Compound	Space group	System	Functional	Result	lab value
rhombohedral Zr$_5$C$_2$N$_3$	#166	-	MACE-MPA-0 (machine-learned potential)	single-crystal elastic constant C44 180.7 GPa	-
rock-salt calcium selenide	-	under uniaxial strain of +1.5% in the [110] direction	PBE	density ρ 3.701 g/cc; mean nearest-neighbour distance 2.976 Å; minimum first-shell coordination distance d$_{min}$ of Se 2.976 Å; longest center-to-vertex distance in the Se coordination polyhedron 2.996 Å; average transverse strain -0.362 %	unstrained CaSe (cubic, Fm-3m): density = 3.8 g/cm³ (298 K)